Calculated properties

Calculations on Cu on Ti's site in rutile TiO2 (P42/mnm) (charge -2, spin 1/2, about C2h symmetry, nucleus: Cu with 6 O at 1.97 to 2.10 Å, part of the defect and with the most spin) with r2SCAN on HSE06 geometries (remark: transition-metal guests' couplings missed their lab check; the orbital term is left out, and may be large) yield an axial ⁶³Cu hyperfine coupling b (A∥ = a + 2b) of 247 MHz.